reaction Ir(cod)(Cp)* → Ir(cyclo[CCHCHCHCH])(cod)* + H* on Ir(211) precovered with 1.6 (Cp) per nm², 1.82 nm² cell, cod: 1,5-cyclooctadiene; RPBE//rev-vdW-DF2 (remark: the barrier may be far too high, as the path may not begin at the reactant's lowest pose; the clean surface was searched harder than the layer; the clean surface's value is doubtful; it binds differently on the clean surface); coverage-induced shift of the transition-state energy from its clean-surface value, both relative to the gas phase 1.09 eV
H-terminated Si(110) (apart from the reaction site), band of the Si-H stretch of SiH bonded to Ge and two Si (one mode per cell) at the reacting site after the step PH3(g) → PH2* + H* (at two bonded surface atoms (bare Ge and bare Ge)), 1.3 nm² cell; r2SCAN+rVV10 (remark: the product may have lower forms); avg. bond length (stretching bonds) 1.495 Å; Cartesian spring constant between the bonded atoms along the internuclear axis 15.8 eV/Å²
zinc blende AlN with Mg on 8.33% of the cation sites and V on 4.17% of the cation sites, stress-free, one quasi-random Al42Mg4V2N48 cell; r2SCAN+rVV10; cell volume divided by the number of cation sites 21.25 Å3
beta-Ga2O3 [C2/m], nearest-neighbor C(O)–Ge(Ga) pair, in its lowest form at each charge; DFT-HSE06 (remark: not checked against measurements); defect relaxation volume for q = 0 3.6 Å3
AlNi [Pm-3m], Zr diffusion via vacancies, starting from Zr on Ni's site and a vacancy of Ni, whose lowest pair has Zr moved to Al's site, rich limits set by the pure elements or spontaneous vacancies, ignoring other compounds; optB86b-vdW on r2SCAN geometries (remark: the same calculation in r2SCAN missed its lab check; an upper bound; diffusion in real samples may be far faster); E_a for diffusion, equilibrium c_v, Ni-rich 3.24 eV; E_a for diffusion, equilibrium c_v, Al-rich 2.17 eV
(01-12)-oriented InF3 surface, ligand transfer F* + BCl3 → Cl* + BFCl2, which hands Cl to a top In atom (originally bonded to 6 F), 1.17 nm² cell; HSE06-D3(BJ)//r2SCAN+rVV10 (remark: r2SCAN+rVV10 missed its lab check on barriers; a lower path may exist; a more strongly bound state lies off this path; the saddle may be that of another motion); overall barrier height with desorption, max(E_j − E_i) for state j after state i 0.28 eV
hydroxyl-terminated α-Al2O3(0001) (15.3 μ-OH/nm²), band of the O-H stretch of OH bonded to two Al (2 modes per cell) at the reacting site after the step O-H* + O-SiMe2(NMe2)* → (O)2SiMe2* + HNMe2 (earlier: SiMe2(NMe2)2 binds at O-H and loses NMe2 as HNMe2), 1.4 nm² cell; rev-vdW-DF2 (remark: such values missed their lab check in r2SCAN+rVV10; the product may have lower forms); harmonic freq. (intensity-weighted avg.) 3727 cm-1
the reaction Al(CH3)F2* → Al(CH3)F* + F* on Rh(100); rev-vdW-DF2 (remark: this method puts whole depositions too far uphill); reaction energy with each species adsorbed separately 0.47 eV
amorphous oxide with a metal composition of In:Ga:Zn = 5:1:6, O atom (bonded to 2 In, 1 Ga and 1 Zn; 3.04 Å from the defect) at interstitial H (charge -1; as a hydroxyl; nearest metals Zn at 2.5 Å, Zn at 2.6 Å, Ga at 2.6 Å, Zn at 2.7 Å and Zn at 3.0 Å); HSE06 on r2SCAN geometries (remark: such values missed their lab check; a learned potential made the glass; it may ionize in a larger cell; metals trap two of the electrons, and in HSE06 such forms are almost never as stable as charge +1; includes a lasting rearrangement of the glass); C_Q(¹⁷O) 2.77 MHz
Ge(111), with one H on each top Ge atom, etch step (*Ge)GeH2Cl + HF(g) → *GeH + GeH2ClF(g) (HF breaking the last Ge-Ge back bond), 1.25 nm² cell; r2SCAN+rVV10; zero-point vibrational energy (ZPVE) correction to the barrier height from the adsorbed state -0.10 eV; zero-point vibrational energy (ZPVE) contribution to the transition state energy relative to isolated reactants -0.04 eV; ZPE(adsorbed reactant state) − ZPE(separated reactants) 0.05 eV; zero-point contribution to ΔE_rxn from separated reactants to separated products 0.00 eV
InGaZnO4 (amorphous, quench rate = 3 K/ps), Ga atom (bonded to 4 O; 2.41 Å from the defect) at interstitial H (charge -1; as a hydroxyl; nearest metals Ga at 2.4 Å, Zn at 2.4 Å, In at 2.5 Å, In at 2.8 Å and Ga at 3.3 Å); DFT-r2SCAN (remark: such values missed their lab check; a learned potential made the glass; it may ionize in a larger cell; metals trap two of the electrons, and in HSE06 such forms are almost never as stable as charge +1; includes a lasting rearrangement of the glass; the sign means little, as η is near 1); gallium-71 quadrupolar coupling C_Q 11.1 MHz; quadrupolar asymmetry parameter η_Q 0.99
Mg3Pt [P63cm], r2SCAN structure; r2SCAN + Boltzmann transport with a constant mean free path (remark: not checked against measurements); orbital contribution to the transverse MR ratio (3-axis avg., B·λ = 100 T·nm) 10 %; orbital contribution to the transverse MR ratio (3-axis avg., B·λ = 1000 T·nm) 150 %; orbital Δρ_∥/ρ_0 averaged over three axes at Bℓ = 100 T·nm 4.3 %; orbital Δρ_∥/ρ_0 averaged over three axes at Bℓ = 1000 T·nm 44 %
HfO2 + 9.38 at.% Y + 9.38 at.% V (cation basis), orthorhombic Pbca, antipolar, stress-free, one quasi-random Hf26Y3V3O64 cell; r2SCAN+rVV10; effective coordination number (ECN) of O 3.3; average bond length of O 2.102 Å
W-for-Si substitution near the Si4O5N2/Si(001) interface, 1.4 Å into the amorphous Si4O5N2 from interface 2, at a site bonded to 1 N + 3 O; DFT-r2SCAN (remark: one site in one model; includes a wider rearrangement of the stack; the same calculation in HSE06 missed its lab check); effective correlation energy U for defect charge q = +1 1.03 eV
Ru(acac)2(CO)2* -> Ru(CH3C(O)CHC(CH2)O)(acac)(CO)2* + H* on Ru(10-15), B precoverage 10.6 per nm², 1.69 nm² cell, acac: acetylacetonate; RPBE//rev-vdW-DF2 (remark: the search may have missed a lower arrangement of the layer; the clean surface was searched harder than the layer; it binds differently on the clean surface); coverage-induced shift of the transition-state energy from its clean-surface value, both relative to the gas phase -0.14 eV
surface dissociation step SiClF3* + * → SiF3* + Cl* on Co/Si-terminated CoSi2(110); harmonic transition-state theory on rev-vdW-DF2 (remark: this method missed its lab check on barriers); log10(k_1/s⁻¹), forward step, T = 200 °C 6.2; log10(k_1/s⁻¹), forward step, T = 300 °C 7.2; log10(k_1/s⁻¹), forward step, T = 400 °C 7.9; log10 of the reverse rate constant in s⁻¹ at 300 °C, per site at unit coverages 0.7; log10 of the reactive sticking coefficient at 300 °C -6.3
gas-phase ion-pair formation e⁻ + Sc(SiMe3)Cl2 → Sc(SiMe3)Cl⁺ (rearranged) + Cl⁻ + e⁻; CCSD(T)//ωB97X-D3(BJ) (remark: not checked against measurements); reaction threshold energy from thermochemistry at 0 K 7.64 eV
amorphous oxide with a metal composition of In:Ga:Zn = 1:2:1, 99 O atoms, defect-free, quenched sample 8; DFT-r2SCAN (remark: not checked against measurements; a learned potential made the glass); mean initial-state O 1s core-level shift (CLS) of the 5 sites with 3 In and 1 Ga nearest neighbours, relative to the mean binding energy of all O sites 0.06 eV; mean initial-state O 1s core-level shift (CLS) of the 14 sites with 1 In and 2 Ga nearest neighbours, relative to the mean binding energy of all O sites 0.03 eV; mean initial-state O 1s BE shift from the all-site mean for the 11 sites with 1 In, 2 Ga and 1 Zn nearest neighbours 0.13 eV; mean initial-state O 1s BE shift from the all-site mean for the 8 sites with 1 In, 1 Ga and 1 Zn nearest neighbours -0.21 eV; mean initial-state O 1s BE shift from the all-site mean for the 4 sites with 1 In, 1 Ga and 2 Zn nearest neighbours 0.04 eV
clean (10-10) surface of AlN, B atom (in B2H6; bonded to 4 H, and to Al of the surface) of reacted B2H6 (rearranged), coverage 1.08 per nm²; r2SCAN ΔSCF on r2SCAN+rVV10 geometries (remark: its lab check passed, but had no case like this; other products may be lower); B 1s binding energy (referenced to the vacuum level of the adsorbate-free surface, calibrated to one measured line) 194.36 eV
amorphous oxide with a metal composition of In:Ga:Zn = 3:2:1, O atom (bonded to 2 In and 1 Ga; to 3 In and 1 Ga without the defect; 2.12 Å from the defect) at an O vacancy (charge +2; the missing O was bonded to 2 In, 1 Ga and 1 Zn; nearest metals In at 2.4 Å, In at 2.5 Å, Ga at 2.6 Å, Zn at 2.9 Å and Zn at 3.0 Å); DFT-r2SCAN (remark: such values missed their lab check; a learned potential made the glass); C_Q(¹⁷O) 5.61 MHz; quadrupolar asymmetry parameter η_Q 0.33
amorphous oxide with a metal composition of In:Ga:Zn = 4:1:1, O atom (bonded to 2 In and 1 Ga at 1.99 to 2.09 Å), defect-free, quenched sample 5; DFT-r2SCAN (remark: such values missed their lab check; a learned potential made the glass); C_Q(¹⁷O) 6.14 MHz; quadrupolar asymmetry parameter η_Q 0.38
α-cristobalite SiO2(101) with 4.9 single silanols per nm², band of the Si-O stretch of OH bonded to Si (mixed with the bend of OH bonded to Si; motion of the slab's own bonds; 5 modes per cell) at the reacting site before the step O-SiMe3* + MoO2Cl2 → O-MoO2Cl* + SiMe3Cl (earlier: SiMe3(NMe2) binds at O-H and loses NMe2 as HNMe2), 1.6 nm² cell; DFT-PBEsol (remark: such values missed their lab check in r2SCAN+rVV10); harmonic freq. (intensity-weighted avg.) 903 cm-1
HfO2 [Pca21], Al on Hf's site next to Y on Hf's site, charge -1, spin 1/2, about C1 symmetry, nucleus: Hf with 7 O at 2.02 to 2.29 Å, 2.29 Å from the atom with the most spin; DFT-HSE06 (remark: this charge is never the stable one; the electron may be partly the host's own; the isotropic part lacks core polarization); ¹⁷⁷Hf A-tensor eigenvalue of smallest magnitude -9.32 MHz; intermediate-magnitude principal value of the ¹⁷⁷Hf hyperfine tensor -9.38 MHz; largest-magnitude principal value of the ¹⁷⁷Hf hyperfine tensor -10.2 MHz
hydroxylated monoclinic ZrO2(001), with 7.5 bridging OH per nm², band of the Mo-O stretch of O bonded to Mo (one mode per cell) at the reacting site after the step O-H* + MoO2Cl2 → O-MoO2Cl* + HCl, 1.1 nm² cell; rev-vdW-DF2 (remark: such values missed their lab check in r2SCAN+rVV10; the product may have lower forms); harmonic normal-mode frequency 961 cm-1
insertion reaction GeCl4 + GeH2 → GeH2ClGeCl3 in the gas phase; ωB97X-D3(BJ); r(Ge–Cl) of the reacting bond in the first reactant 2.11 Å; Mayer bond index for the Ge-Cl bond that reacts in the first reactant 1.12; Hirshfeld partial charge on the Ge atom of the first reactant 0.42 e
β-Si3N4(0001) with 6.0 Cl and 6.0 NH per nm² and adsorbed CO, coverage 0.67 per nm², intact; r2SCAN+rVV10; shortest non-bonded adsorbate C to surface Cl distance 3.44 Å; largest change in C-O bond length on adsorption 0.000 Å
rutile GeO2 [P42/mnm], Au on Ge's site, charge -1, spin 1, about D2h symmetry, nucleus: O with 2 Ge at 1.81 Å and 1 Au at 2.07 Å, 2.07 Å from the atom with the most spin, mean of 2 alike; r2SCAN on HSE06 geometries; ¹⁷O quadrupolar coupling constant C_Q 8.22 MHz; spin-up minus spin-down electron count in the atom's Voronoi cell 0.121 electrons
a bilayer of GaSe-type In2SeTe (Se-In-In-Te from the bottom) sliding from AbbA BccB to AbbA CaaC stacking, sites lettered from the bottom, anions in capitals; rev-vdW-DF2 (remark: not checked against measurements; sensitive to the choice of valence shells); interlayer binding energy (in AbbA BccB stacking) 16.14 meV/Å²; sliding barrier (out of AbbA BccB stacking) 25.53 meV per unit cell; sliding barrier per area (out of AbbA BccB stacking) 1.685 meV/Å²; sliding barrier (out of AbbA CaaC stacking) 18.87 meV per unit cell; peak interlayer shear stress (out of AbbA BccB stacking) 338 MPa
O-site F dopant in amorphous InGaZnO (In/Ga/Zn = 1/1/4); HSE06 (relaxed in HSE06) (remark: a learned potential made the glass; not checked against measurements; the sites that gave a value needn't be typical); standard deviation over sites of the Fermi level, counted upwards from the conduction band minimum, at which the ion takes two electrons and parts into a neutral O vacancy and a distant ion (charge +1) 0.20 eV
gas-phase dissociation CrO2(OH)(OiPr)⁻ → CrO(OH)(OiPr)⁻ + O; ωB97M-V//ωB97X-D3(BJ) (remark: not checked against measurements; the double hybrid and the other functionals disagree); energy of dissociation at 0 K 5.09 eV
a single Mo adatom on Cu(111) with Mn in a quarter of its top layer; transition-state theory on RPBE with PBEsol's prefactor (remark: not checked against measurements; functionals disagree on its spin; the added element's arrangement is assumed); per-path rate constant for hopping in the lowest-barrier direction at 25 °C 740 s⁻¹; per-path rate constant for hopping in the lowest-barrier direction at 100 °C 66000 s⁻¹; per-path rate constant for hopping in the lowest-barrier direction at 250 °C 1.1e+07 s⁻¹; per-path rate constant for hopping in the lowest-barrier direction at 400 °C 1.9e+08 s⁻¹
aqueous GeH2(SiH3)-SiH3 + OH⁻ reaction (Ge–Si cleavage, SiGe cluster model), 6 further explicit waters, etchant at 1 mol/L, direct path with no adduct; r2SCAN-D4/SMD//B3LYP-D4 (remark: this method missed its lab check; no saddle was found, so a constrained structure stands in for it); free energy ΔG at 25 °C of the first activated complex, in which Ge-O forms as Ge-Si breaks, taking the separated reactants as zero 127.7 kJ/mol